First-principles data

molybdenum monophosphide (#187), V_P–N complex by r2SCAN (remark: not checked against measurements) => log10 of the vacancies per host atom needed to trap half of the N (100 °C) -49.0, log10 of the vacancies per host atom needed to trap half of the N (400 °C) -27.6, log10 of the vacancies per host atom needed to trap half of the N (800 °C) -17.7
Ni2Al3 (#164), V_Ni–N complex by r2SCAN (remark: not checked against measurements; the lowest interstitial has a host atom off its site, which may take a high barrier to reach; in the undisturbed crystal it would dissolve less, bind to vacancies more strongly and perhaps move faster) => log10 of the vacancies per host atom needed to trap half of the N (100 °C) -16.4, log10 of the vacancies per host atom needed to trap half of the N (400 °C) -8.8, log10 of the vacancies per host atom needed to trap half of the N (800 °C) -5.3